Computed values

When a surface Co atom (bonded to 9 Co, and to 2 Si of the adsorbate; 0.1 Å above the adsorbate-free surface's top heavy atom) beside reacted Si2H6 (split into H4Si2 (on Co) and 2 × H (on Co)) on bare Co(0001) (coverage 1.19 per nm²) is calculated with r²SCAN ΔSCF on r²SCAN+rVV10 geometries (remark: its lab check passed, but had no case like this; other products may be lower; about the mean of a spin-split line), the Co 2p3/2 relative binding energy (substrate line set to zero) is 0.06 eV, the initial-state component of the Co 2p3/2 binding energy shift with respect to the substrate line is -0.03 eV and the final-state (screening) contribution to the Co 2p3/2 binding energy shift from the substrate line is 0.09 eV.